DFT results

r2SCAN+U gives triclinic BaCoP$_{2}$O$_{7}$ (space group P$\bar{1}$) an energy above hull of 0.0 meV/atom and a density of 4.26 g/cm³.